r2SCAN meta-GGA predicts that Pt2TiSi (space group Pnma) has a mean atomic volume of 15.2 Å3/atom. r2SCAN meta-GGA gives ZrWTc2 (space group Fm-3m) a mean atomic volume of 16.1 Å3/atom. r2SCAN meta-GGA gives BeW2B (space group Amm2) a mean atomic volume of 10.8 Å3/atom. r2SCAN meta-GGA predicts that Pd3MnGe2 (space group P-62m) has a mean atomic volume of 15.2 Å3/atom.